compound; system; theory; remark; activation barrier from the adsorbed reactant [eV]; energy of the transition state less that on the clean surface, both relative to the gas [eV]
surface reaction BH_ad → B_ad + H_ad on Mo(110) in the presence of 8.9 preadsorbed Cl per nm²; lateral cell area: 1.12 nm²; r2SCAN+rVV10//rev-vdW-DF2; "the same calculation in rev-vdW-DF2 missed its lab check on clean surfaces' barriers; the barrier may be too high, as the path starts above the reactants' lowest state; the layer rearranges into a higher form than its reference, and a lower one may exist"; 1.02; 1.31